Computed values

| crystal | case | method | remark | result |
|---|---|---|---|---|
| formation of 2 SiH₃* from Si₂H₆* on Ir(111) with acac preadsorbed at an areal density of 3.1 nm⁻² | 1.61 nm² cell, acac: acetylacetonate | harmonic transition-state theory on optB88-vdW//rev-vdW-DF2 | the same calculation in rev-vdW-DF2 missed its lab check on clean surfaces' barriers; it may split as it lands; the layer has a lower arrangement that the search missed; the layer rearranges into a higher form than its reference, and a lower one may exist; the search may have missed a lower arrangement of the layer; the path may rise further; only an estimate, as no saddle converged | lg(k_fwd/s⁻¹) at 200 °C 3.6; lg(k_fwd/s⁻¹) at 300 °C 4.8; lg(k_fwd/s⁻¹) at 400 °C 5.7 |
| RuHF₄* + H* → RuF₄* + H₂* on Ru(0001) | - | harmonic transition-state theory on optB88-vdW//rev-vdW-DF2 | the same calculation in rev-vdW-DF2 missed its lab check on barriers; the saddle has no imaginary mode on a rigid slab | log10(kf/s⁻¹) at 200 °C, per site at unit coverages 3.3; log10(kf/s⁻¹) at 300 °C, per site at unit coverages 5.2; log10(kf/s⁻¹) at 400 °C, per site at unit coverages 6.5; log10(k_rev/s⁻¹) at 300 °C, per site at unit coverages 6.3 |
| surface reaction ZrBr₄* + AlCl₂* → AlBrCl₂* + ZrBr₃* on Al-terminated D0_23-ZrAl₃(110) | - | harmonic transition-state theory on optB88-vdW//rev-vdW-DF2 | the same calculation in rev-vdW-DF2 missed its lab check on barriers | log10(kf/s⁻¹) at 200 °C, per site at unit coverages 5.4; log10(kf/s⁻¹) at 300 °C, per site at unit coverages 6.6; log10(kf/s⁻¹) at 400 °C, per site at unit coverages 7.5; log10(k_rev/s⁻¹) at 300 °C, per site at unit coverages 9.9 |
| dissociation of adsorbed CH₃C(O)O into adsorbed CH₂C(O)O and H on Rh(100) | - | harmonic transition-state theory on r2SCAN+rVV10//rev-vdW-DF2 | the same calculation in rev-vdW-DF2 missed its lab check on barriers | lg(k_fwd/s⁻¹) at 200 °C 7.9; lg(k_fwd/s⁻¹) at 300 °C 8.5; lg(k_fwd/s⁻¹) at 400 °C 8.9; log10(k_rev/s⁻¹) at 300 °C, per site at unit coverages 7.1 |
| the reaction Ru(cyclo[CH2CHCHCHCHCH])* → Ru* + cyclo[CH2CHCHCHCHCH]* on Ru/Si-terminated CsCl-type RuSi(110) precovered with 14.4 Si per nm² | 0.97 nm² cell | harmonic transition-state theory on rev-vdW-DF2 | this method missed its lab check on clean surfaces' barriers; only an estimate, as no saddle converged | lg(k_fwd/s⁻¹) at 200 °C -10.9; lg(k_fwd/s⁻¹) at 300 °C -6.5; lg(k_fwd/s⁻¹) at 400 °C -3.4; log10(k_rev/s⁻¹) at 300 °C, per site at unit coverages -5.7 |
| MoCl₅(ads) → MoCl₄(ads) + Cl(ads) on tetragonal MoSi₂(110) (Mo/Si termination) | - | harmonic transition-state theory on optB88-vdW//rev-vdW-DF2 | the same calculation in rev-vdW-DF2 missed its lab check on barriers | lg(k_fwd/s⁻¹) at 200 °C 8.8; lg(k_fwd/s⁻¹) at 300 °C 9.6; lg(k_fwd/s⁻¹) at 400 °C 10.1; log10(k_rev/s⁻¹) at 300 °C, per site at unit coverages 4.1; log10 γ at 300 °C, γ = reaction probability per gas-surface collision 0.0 |
| the reaction Cu(dmap)2* → Cu(CH3N(CH3)CH2C(CH3)O)(dmap)* + H* on Al-terminated θ-CuAl2(001) precovered with 5.5 C2H5 per nm² | 1.83 nm² cell, dmap: 1-dimethylamino-2-propoxide | harmonic transition-state theory on optB88-vdW//rev-vdW-DF2 | the same calculation in rev-vdW-DF2 missed its lab check on clean surfaces' barriers; the surface itself rearranges; the layer rearranges into a higher form than its reference, and a lower one may exist; an adsorbed state may be short-lived; it may split as it lands; may be too fast, as any rise to the separated fragments isn't counted | lg(k_fwd/s⁻¹) at 200 °C -7.7; lg(k_fwd/s⁻¹) at 300 °C -4.0; lg(k_fwd/s⁻¹) at 400 °C -1.3 |
| *HfCl → *Hf + *Cl on the mixed Hf/N-terminated HfN(100) surface | - | harmonic transition-state theory on RPBE//rev-vdW-DF2 | - | lg(k_fwd/s⁻¹) at 200 °C 4.1; lg(k_fwd/s⁻¹) at 300 °C 5.6; lg(k_fwd/s⁻¹) at 400 °C 6.6; log10(k_rev/s⁻¹) at 300 °C, per site at unit coverages 9.3 |
| reaction Cu(P(CH3)3)(acac)* → Cu(acac)* + P(CH3)3* on Al/Cu-terminated η2-CuAl(001) (axes b < c < a) | acac: acetylacetonate | harmonic transition-state theory on optB88-vdW//rev-vdW-DF2 | the same calculation in rev-vdW-DF2 missed its lab check on barriers | lg(k_fwd/s⁻¹) at 200 °C 4.6; lg(k_fwd/s⁻¹) at 300 °C 6.0; lg(k_fwd/s⁻¹) at 400 °C 6.9; log10(k_rev/s⁻¹) at 300 °C, per site at unit coverages 4.1; log10 γ at 300 °C, γ = reaction probability per gas-surface collision 0.0 |
| reaction (EtCp)* → cyclo[C(CHCH3)CHCHCHCH]* + H* on Co/Si-terminated CoSi2(110) | - | harmonic transition-state theory on rev-vdW-DF2 | this method missed its lab check on barriers | lg(k_fwd/s⁻¹) at 200 °C 10.9; lg(k_fwd/s⁻¹) at 300 °C 11.0; lg(k_fwd/s⁻¹) at 400 °C 11.0; log10(k_rev/s⁻¹) at 300 °C, per site at unit coverages 9.8 |
| reaction Ni(tmeda)Cl2* + Al* → Ni(tmeda)Cl* + AlCl* on Al-terminated Ni2Al3(10-11) | tmeda: tetramethylethylenediamine | harmonic transition-state theory on rev-vdW-DF2 | this method missed its lab check on barriers; the barrier may be too low, as DFT didn't follow the whole path | log10(kf/s⁻¹) at 200 °C, per site at unit coverages 7.2; log10(kf/s⁻¹) at 300 °C, per site at unit coverages 8.2; log10(kf/s⁻¹) at 400 °C, per site at unit coverages 8.9; log10(k_rev/s⁻¹) at 300 °C, per site at unit coverages 5.2 |
| the reaction SiH2Cl2* → SiHCl2* + H* on Si-terminated Mo3Si(110) precovered with 7.4 Br per nm² | 1.35 nm² cell | harmonic transition-state theory on RPBE//rev-vdW-DF2 | the saddle has no imaginary mode on a rigid slab; the layer rearranges into a higher form than its reference, and a lower one may exist; the reactant is unbound in this method, so this means little | lg(k_fwd/s⁻¹) at 200 °C -10.4; lg(k_fwd/s⁻¹) at 300 °C -6.6; lg(k_fwd/s⁻¹) at 400 °C -3.9 |
| the reaction SiBrCH3* → SiCH3* + Br* on Mo(110) | - | harmonic transition-state theory on rev-vdW-DF2 | this method missed its lab check on barriers; the saddle is mainly another motion than the bond's breaking | lg(k_fwd/s⁻¹) at 200 °C 11.9; lg(k_fwd/s⁻¹) at 300 °C 12.0; lg(k_fwd/s⁻¹) at 400 °C 12.0; log10(k_rev/s⁻¹) at 300 °C, per site at unit coverages -4.4 |
| the reaction CCHCHCO* → CHCHC* + CO* on Pt(111) | - | harmonic transition-state theory on optB88-vdW//rev-vdW-DF2 | the same calculation in rev-vdW-DF2 missed its lab check on barriers | lg(k_fwd/s⁻¹) at 200 °C 3.6; lg(k_fwd/s⁻¹) at 300 °C 5.3; lg(k_fwd/s⁻¹) at 400 °C 6.4; log10(k_rev/s⁻¹) at 300 °C, per site at unit coverages 2.5 |
| the reaction NH3* → NH2* + H* on Si-terminated NbSi2(10-12) precovered with 5.9 N per nm² | 1.53 nm² cell | harmonic transition-state theory on r2SCAN+rVV10//rev-vdW-DF2 | the same calculation in rev-vdW-DF2 missed its lab check on clean surfaces' barriers; the surface itself rearranges; the layer rearranges into a lower form than its reference; an adsorbed state may be short-lived; the layer has a lower arrangement that the search missed; counts from the reactant's rearranged layer; the top may be too high, as its layer is in a higher form than the reactant's | lg(k_fwd/s⁻¹) at 200 °C 2.6; lg(k_fwd/s⁻¹) at 300 °C 4.2; lg(k_fwd/s⁻¹) at 400 °C 5.4 |
| reaction Hf(N(CH3)2)3* → Hf(N(CH3)2)2* + N(CH3)2* on Si-terminated HfSi(210) (axes b < c < a) | - | harmonic transition-state theory on r2SCAN+rVV10//rev-vdW-DF2 | the same calculation in rev-vdW-DF2 missed its lab check on barriers; the saddle has no imaginary mode on a rigid slab | lg(k_fwd/s⁻¹) at 200 °C -2.6; lg(k_fwd/s⁻¹) at 300 °C 0.3; lg(k_fwd/s⁻¹) at 400 °C 2.4; log10(k_rev/s⁻¹) at 300 °C, per site at unit coverages 7.5 |
| the reaction CH3C* → CH2C* + H* on Al-terminated NiAl(100) | - | harmonic transition-state theory on rev-vdW-DF2 | this method missed its lab check on barriers | lg(k_fwd/s⁻¹) at 200 °C -0.2; lg(k_fwd/s⁻¹) at 300 °C 2.0; lg(k_fwd/s⁻¹) at 400 °C 3.5; log10(k_rev/s⁻¹) at 300 °C, per site at unit coverages 1.9 |
| reaction H2* → 2 H* on Al-terminated RuAl(100) precovered with 7.4 CH3 per nm² | lateral cell area: 1.07 nm² | harmonic transition-state theory on rev-vdW-DF2 | this method missed its lab check on clean surfaces' barriers; a stray imaginary mode, so a lower structure may lie near | lg(k_fwd/s⁻¹) at 200 °C -0.5; lg(k_fwd/s⁻¹) at 300 °C 1.1; lg(k_fwd/s⁻¹) at 400 °C 2.3 |
| CH₃CH₂CH₂* → CH₃CHCH₂* + H* on Si/Ti-terminated Ti₅Si₃(0001) | - | harmonic transition-state theory on r2SCAN+rVV10//rev-vdW-DF2 | the same calculation in rev-vdW-DF2 missed its lab check on barriers; run without spin, with rev-vdW-DF2's change with spin added; the program warned about an electronic state | lg(k_fwd/s⁻¹) at 200 °C 4.9; lg(k_fwd/s⁻¹) at 300 °C 6.3; lg(k_fwd/s⁻¹) at 400 °C 7.3; log10(k_rev/s⁻¹) at 300 °C, per site at unit coverages -1.4 |
| dissociation of adsorbed Ni(PF₃)₄ into adsorbed Ni(PF₃)₃ and PF₃ on Ni/Si-terminated NiSi(010) (lattice parameters b < a < c) | - | harmonic transition-state theory on rev-vdW-DF2 | this method missed its lab check on barriers; the surface itself rearranges; only an estimate, as no saddle converged | lg(k_fwd/s⁻¹) at 200 °C -2.1; lg(k_fwd/s⁻¹) at 300 °C 0.4; lg(k_fwd/s⁻¹) at 400 °C 2.2; log10(k_rev/s⁻¹) at 300 °C, per site at unit coverages -12.5; log10 γ at 300 °C, γ = reaction probability per gas-surface collision -12.9 |
| the reaction Zr(CH3)2* → Zr(CH2)(CH3)* + H* on Si-terminated ZrSi2(021) (axes c < a < b) | - | harmonic transition-state theory on rev-vdW-DF2 | this method missed its lab check on barriers | lg(k_fwd/s⁻¹) at 200 °C 5.7; lg(k_fwd/s⁻¹) at 300 °C 6.8; lg(k_fwd/s⁻¹) at 400 °C 7.6; log10(k_rev/s⁻¹) at 300 °C, per site at unit coverages 0.2 |
| reaction Ti(N(CH3)2)3(Cp)* + H* → Ti(N(CH3)2)2(Cp)* + HN(CH3)2* on Si-terminated C54-TiSi2(111) precovered with 13.2 H per nm² | lateral cell area: 1.82 nm² | harmonic transition-state theory on rev-vdW-DF2 | this method missed its lab check on clean surfaces' barriers; the surface itself rearranges; the layer rearranges into a lower form than its reference; the layer has a lower arrangement that the search missed; the barrier may be too high, as the path starts above the reactants' lowest state; the layer rearranges into a higher form than its reference, and a lower one may exist; the search may have missed a lower arrangement of the layer; may include a further rebuilding of the surface; the barrier may be too low, as DFT didn't follow the whole path; a lower path may have been missed; DFT didn't follow the whole path; may be too fast, as any rise to the separated fragments isn't counted | log10(kf/s⁻¹) at 200 °C, per site at unit coverages -21.9; log10(kf/s⁻¹) at 300 °C, per site at unit coverages -16.2; log10(kf/s⁻¹) at 400 °C, per site at unit coverages -12.2 |
| Si₃H₈(ads) → SiH₃SiH₂(ads) + SiH₃(ads) on Si-terminated WSi₂(112) (tetragonal phase) precovered with 14.5×10¹⁴ Si atoms/cm² | lateral cell area: 1.24 nm² | harmonic transition-state theory on optB88-vdW//rev-vdW-DF2 | the same calculation in rev-vdW-DF2 missed its lab check on clean surfaces' barriers; the surface itself rearranges; the layer rearranges into a lower form than its reference; an adsorbed state may be short-lived; the search may have missed a lower arrangement of the layer | lg(k_fwd/s⁻¹) at 200 °C -0.3; lg(k_fwd/s⁻¹) at 300 °C 1.8; lg(k_fwd/s⁻¹) at 400 °C 3.2 |
| dissociation of adsorbed SiH₂(CH₃)₂ into adsorbed SiH(CH₃)₂ and H on Ni(111) | - | harmonic transition-state theory on rev-vdW-DF2 | this method missed its lab check on barriers; it probably has a faster way to split; no saddle was found on the path | lg(k_fwd/s⁻¹) at 200 °C 13.0; lg(k_fwd/s⁻¹) at 300 °C 13.1; lg(k_fwd/s⁻¹) at 400 °C 13.1; log10(k_rev/s⁻¹) at 300 °C, per site at unit coverages -1.5; log10 γ at 300 °C, γ = reaction probability per gas-surface collision -0.1 |